Calculations on the reaction RuCp2 → Ru(C5H5)* + C5H5* (opening one of the surface's Si-O bonds; RuCp2 = bis(cyclopentadienyl)ruthenium) on a-SiO2 substrate with 4.1 Si-CH3 sites per square nanometre (1.45 nm² surface unit cell, gas-phase pressure of 10 Pa) with transition-state theory on rev-vdW-DF2//r²SCAN+rVV10 (remark: this method missed its lab check on sticking probabilities; may include the release of crowding strain; one patch of a glass that a learned potential made; the saddle may be that of another motion; the slab may have a lower form) yield an E_a(from adsorbed state, 250 °C) in the Arrhenius rate law of 4.52 eV, a log10 k_fwd (k_fwd in s⁻¹, adsorbed reactant) at 250 °C of -31.0, a log10 k_r (reverse reaction, k_r in s⁻¹) at 250 °C of 9.9 and a log10(forward TOF / s⁻¹) at 250 °C, without the back reaction of -39.5.
Calculations on the reaction Ru(tmm)(CO)3 → Ru(tmm)(CO)2* + CO* (Ru(tmm)(CO)3 = tricarbonyl(trimethylenemethane)ruthenium) at a full inhibitor layer of butylsilane (bound by SiH3(nBu) → SiC4H10* + H2; 6.3 per nm²), less one molecule per cell, on bare (0001) face of ruthenium (1.57 nm² surface unit cell, gas-phase pressure of 10 Pa) with transition-state theory on optB88-vdW//r²SCAN+rVV10 (remark: not checked against measurements; a higher saddle may lie on the way; a spectator ligand has slipped on or left its metal; from a constrained structure, not a true saddle; other bonds change too; the inhibitors move aside, over an unknown barrier; the reference layer relaxed to a lower form; with estimated vibrations) yield an E_a(from adsorbed state, 250 °C) in the Arrhenius rate law of 3.40 eV, a log10 k_fwd (k_fwd in s⁻¹, adsorbed reactant) at 250 °C of -20.3, a log10 k_r (reverse reaction, k_r in s⁻¹) at 250 °C of 10.4 and a log10(forward TOF / s⁻¹) at 250 °C, without the back reaction of -29.2.
With transition-state theory on rev-vdW-DF2//r²SCAN+rVV10, we obtain for the reaction MoO2Cl2 → MoO2Cl* + Cl* at a full inhibitor layer of octylphosphonic acid (bound by OctPO3H2 → PC8H18O3* + ½ H2; 5.0 per nm²) on clean TiN(100) surface (1.78 nm² surface unit cell, gas-phase pressure of 10 Pa) (remark: not checked against measurements; a higher saddle may lie on the way; no saddle was found; the product can fall back, so it assumes a further step that takes 1 s; the products lie above the transition state; with estimated vibrations) a log10 of the site-normalised net rate (s⁻¹) at 250 °C, parallel reactions not considered of -20.2, a log10 of the site-normalised net rate (s⁻¹) at 400 °C, parallel reactions not considered of -18.9 and a log10 of the site-normalised net rate (s⁻¹) at 550 °C, parallel reactions not considered of -18.0.
With HSE06-D3(BJ)//r²SCAN+rVV10, we obtain for trimethylgallium adsorbed on a full inhibitor layer of aniline (bound by aniline + OH* → C6H6N* + H2O; 4.2 per nm²) on a-HfO2 with a surface OH coverage of 6.7 per nm² (A = 1.19 nm² per cell) (remark: not checked against measurements; one patch of a glass that a learned potential made) a molecular adsorption energy (negative if bound) of -0.58 eV.
Calculations on HfCl4 adsorbed on a full inhibitor layer of (tert-butyl)(dimethylamino)dimethylsilane (bound by SiMe2(tBu)(NMe2) → SiC8H20N* + ½ H2; 2.0 per nm²) on bare W(110) (1.48 nm² cell) with transition-state theory on optB88-vdW//r²SCAN+rVV10 (remark: not checked against measurements; it binds more strongly between the inhibitors; rates may be too high at low temperature; with estimated vibrations) yield an Arrhenius E_des for intact molecular desorption at 250 °C of 0.54 eV, a log10(k_des/s⁻¹) for molecular desorption at 150 °C of 10.0, a log10(k_des/s⁻¹) for molecular desorption at 250 °C of 11.3 and a log10(k_des/s⁻¹) for molecular desorption at 350 °C of 12.1.
With transition-state theory on r²SCAN+rVV10, we obtain for the reaction Ru(EtCp)2 → C14H17Ru* + H* (by C-H scission; Ru(EtCp)2 = bis(ethylcyclopentadienyl)ruthenium) at a full inhibitor layer of octylphosphonic acid (bound by OctPO3H2 → PC8H18O3* + ½ H2; 5.4 per nm²) on bare (111) face of copper (1.48 nm² surface unit cell, gas-phase pressure of 10 Pa) (remark: not checked against measurements; a surface atom is drawn up, over an unknown barrier; from a constrained structure, not a true saddle; the inhibitors move aside, over an unknown barrier; with estimated vibrations) an E_a(from adsorbed state, 250 °C) in the Arrhenius rate law of 6.66 eV, a log10 of the frequency factor for reaction of the adsorbed molecule in s⁻¹ at 250 °C of 13.9, a log10 k_fwd (k_fwd in s⁻¹, adsorbed reactant) at 250 °C of -50.3 and a log10 of the reaction probability per surface collision at 250 °C of -64.9.
Calculations on the reaction N-H* + HfCp(NMe2)3 → N-Hf(NMe2)3* + CpH (HfCp(NMe2)3 = (cyclopentadienyl)tris(dimethylamido)hafnium) on amorphous Si3N4 with 4.3×10¹⁴ cm⁻² NH2 and 4.3×10¹⁴ cm⁻² NH (A = 1.16 nm² per cell) with optB88-vdW//r²SCAN+rVV10 (remark: r2SCAN+rVV10 missed its lab check on barriers; a lower, reacted state exists; crowded by its periodic images; its edge-sharing tetrahedra may be unusually reactive; one patch of a glass that a learned potential made; the slab has a lower form) yield an E_a from the adsorbed state of 1.25 eV.